Simulation summary

According to DFT-PBEsol, In$_{4}$GaAlNP$_{5}$ (No. 8) has a maximum zone-centre phonon frequency ω$_{max}$ of the modelled cell of 478.3 cm-1.